Calculated properties

* BaTa5O8 (P4/m), neutral Ta vacancy (4-fold site), 28-atom cell: mTASK electronic density of states near the Fermi level (within about 0.4 eV) 0.191 states/eV per atom
* InGa$_{5}$Al$_{2}$Sb$_{8}$ (P1, No. 1), neutral vacancy on the Sb sublattice (site 2 of 8), supercell size: 32 atoms, reference: pure elements: optB88-vdW (remark: doubtful: it includes the strain energy of another functional's geometry) defect formation enthalpy ΔH$_{f}$ 1.55 eV
* Co$_{2}$AlSi$_{2}$ (P$\bar{3}$m1, No. 164), substitutional Mo on the Al site, substitution level 1/6: r2SCAN+rVV10 electronic density of states near the Fermi level (within about 0.4 eV) 0.308 states/eV per atom
* RuSn$_{4}$ (Ccce, No. 68), (110) facet, 10.9 Å thick film: r²SCAN (remark: doubtful: the cells may differ in a second way, such as a distortion that only some of them made, so their differences needn't come from the stated change) electronic density of states near the Fermi level (within about 0.2 eV) 0.492 states/eV per atom
* Mo3VSe3Te5 (P3m1), neutral Se vacancy (site 1 of 3), 36-atom cell, from the pure elements: SevenNet-0 (machine-learned potential) (remark: doubtful: it includes the strain energy of another functional's geometry) defect formation enthalpy ΔH$_{f}$ 1.06 eV
* LaFI$_{2}$ (P6$_{3}$/mmc, No. 194), nanosheet, 1 ML: rVV10 (remark: doubtful: it includes the strain energy of another functional's geometry) formation energy from the elements -2.70 eV atom⁻¹
* KNaPdS$_{2}$ (Cmc2$_{1}$, No. 36): r2SCAN-L (remark: doubtful) m$_{h}$* (harmonic average over directions) 2.699 m0
* 2H-TaSe2 (P63/mmc), Zr substituting for Ta, 1 in 8: optB88-vdW (remark: doubtful: it includes the strain energy of another functional's geometry) substitution energy E$_{sub}$ -1.05 eV
* Cd$_{2}$HgZn$_{3}$Te$_{6}$ (P31m, No. 157): GGA-PBEsol v$_{L}$ (polycrystal) 3.314 km s⁻¹, aggregate shear-wave velocity V$_{S}$ 1.678 km s⁻¹, elastic Debye temperature θ$_{D}$ 178.2 K
* CdBeZnHgTe$_{4}$ (I$\bar{4}$, No. 82): HSE formation energy from the elements -0.48 eV atom⁻¹
* Rb$_{3}$LuF$_{6}$ (C2/m, No. 12), (010) facet, 6.6 Å thick film: r²SCAN E$_{vac}$ − E$_{CBM}$ 0.92 eV
* Zr$_{2}$PdSi$_{2}$ (Immm, No. 71), (100) facet, 5.7 Å thick film: HSE (remark: doubtful: it includes the strain energy of another functional's geometry) surface formation energy 2.24 J/m^2